DFT results

| Compound | System | Method | Remark | Energy change on moving In from the film's middle to the site, negative if favorable [eV per In] |
|---|---|---|---|---|
| unsupported w-AlN(0001) film (P6_3mc, 7 cation layers) | 2×2 supercell, 3 × (OH⁻ on the +P face, H⁺ on the −P face), 1 In_Al per 33 Å² cell in the outermost −P cation layer | PBEsol on r2SCAN+rVV10 geometries | the same calculation in r2SCAN+rVV10 missed its lab check | -0.082 |